DFT results

PET-OMAD-S (machine-learned potential) gives Ti₄P₅ in I4/m, no. 87 a volume per atom of 16 Å3/atom.